Calculated properties

PbB2GeO6 in R-3 by MACE-MPA-0 (machine-learned potential) → formation energy per atom -2.10 eV per atom
Cd4ZnO5 in R-3m by SevenNet-l3i5 (machine-learned potential) (remark: without LO-TO splitting) → highest-frequency Γ mode without LO–TO splitting 433 1/cm
Cd2Si2P3I3 in Cm by DFT (LDA) → atomic volume 23.8 A^3/atom
Au3CuSn4 in P2/m, ε_[001] = -1.5%, uniaxial by DFT-PBEsol → atomic volume 21.4 A^3/atom
Rb6BiAs in P4/mmm, at 3 GPa by DFT-PBE → (V − V_0)/V_0 -17.31 %
WMo2Si6 in C222, ε_[010] = +0.8%, uniaxial by DFT-PBEsol → unit-cell parameter a 4.579 Å, lattice parameter b 7.994 Å, lattice constant c 6.571 Å, mass density 7.514 g/cc, average distance from each atom to its closest neighbor 2.554 Å, shortest Mo nearest-neighbour distance 2.564 Å
Cd2SeTe in P3m1, +1.5% biaxial strain in the (0001) plane by bond-order (force field) → atomic volume 31.2 A^3/atom
GaAlAs2 in Ima2 by MACE-MPA-0 (machine-learned potential) → formation energy per atom -0.42 eV per atom
GaAlN2 in P3m1 by DFT-PBEsol → energy relative to the C2/m phase -176.3 meV per atom
Al2AsSb in R3m, +1.6% (0001) biaxial strain, out-of-plane dimension fixed by DFT-r2SCAN → hole effective mass (harmonic mean over directions) 0.201 m0
K4Na4SiGe3As8 in C2, -3.6% (001) biaxial strain by PBEsol+D3 → calculated energy gap 0.67 eV
CdZn6O7 in Imm2 by DFT-PBEsol → effective mass of electrons 0.08 m0
CrTaS4 in Cmmm, ε_[010] = +1.5%, uniaxial by DFT-PBEsol → unit-cell parameter a 8.005 Å, lattice parameter b 8.280 Å, lattice constant c 3.369 Å, mass density 5.371 g/cc, average distance from each atom to its closest neighbor 2.351 Å, shortest Cr nearest-neighbour distance 2.290 Å
InGaZnO4 in R3m by r²SCAN+rVV10 → hole effective mass (harmonic mean over directions) 1.190 m0
zinc-blende GaN in F-43m, +1.2% (110) biaxial strain by PET-OMat-S (machine-learned potential) → min. optical phonon freq. at Γ (imag. as negative) 490.9 1/cm
FeCoPt2B4 in Pm, +1.6% (100) biaxial strain, out-of-plane dimension fixed by DFT (LDA) → energy relative to the unstrained structure 7.816 meV per atom, average in-plane stress (tensile positive) 8.200 GPa